DFT results

At the PBEsol level, the band of the Si-O stretch of OH bonded to Hf and Si (one mode per cell) at the reacting site before the step O-HfI3* + NH3 → O-HfI2(NH2)* + HI (earlier: HfI4 binds at O-H and loses I as HI) on (101) surface of α-cristobalite SiO2 with 4.9 Q³ silanols/nm² (1.6 nm² per periodic cell) (remark: such values missed their lab check in r2SCAN+rVV10; less sure, as it couples to atoms that were held) shows a harmonic frequency ω of 797 1/cm.